Calculated properties

Formula & Symmetry & Functional & Bulk modulus B [GPa] \\
\hline
TiVGe2 & Imm2 & DFT-PBEsol & 143 \\
Fe3Co2Ni3 & Pm & PET-OMat-S (machine-learned potential) & 89 \\
trigonal PdNiAl$_{3}$ & P3m1 & PET-OMat-S (machine-learned potential) & 127 \\
trigonal LiGaSSe & P3m1 & MACE-MPA-0 (machine-learned potential) & 55 \\